Simulation summary

| compound | symmetry | case | method | remark | result |
|---|---|---|---|---|---|
| amorphous 1:1:4 indium-gallium-zinc oxide | - | In atom (bonded to 5 O at 2.12 to 2.37 Å), melt-quench model no. 3, without defects | LAK on r2SCAN geometries | such values missed their lab check, which had only other elements; a learned potential made the glass | quadrupole coupling C_Q of ¹¹⁵In -195 MHz |
| HfZrO4 | P21 | F on O's site, an ordered alloy, on the 2a site with 2 Zr + 1 Hf + 1 O neighbours at a mean 2.21 Å | hybrid DFT (HSE06) | a charge may not be stable; the host's gap may be too narrow; this method missed its lab check | transition level above valence band (+1/0) 5.26 eV; transition level below conduction band (+1/0) 0.48 eV |
| zinc-blende Si<sub>0.5</sub>Ge<sub>0.5</sub> | - | B at an interstitial site, an ordered alloy, charge -1, Cs symmetry, atom: the defect's B, with 3 Si and 1 Ge as neighbours | DFT (r2SCAN) | the defect has a further local mode, which wasn't calculated; may depend on the cell's size and k-points | single-atom (Einstein) wavenumber (stiffest axis, with all other atoms held) 634 cm-1; single-atom (Einstein) wavenumber (middle axis, with all other atoms held) 601 cm-1; single-atom (Einstein) wavenumber (softest axis, with all other atoms held) 481 cm-1 |
| trigonal Pt<sub>2</sub>In<sub>3</sub> | P-3m1 | crystal structure from r2SCAN | DFT (r2SCAN) | - | ballistic conductance per area (across the (0001) plane) 0.310 ×10¹⁵ S/m²; ballistic conductance per area (across the (10-10) plane) 0.447 ×10¹⁵ S/m²; ballistic conductance per area (across the (11-20) plane) 0.437 ×10¹⁵ S/m²; ballistic conductance per area (across the (10-11) plane) 0.415 ×10¹⁵ S/m² |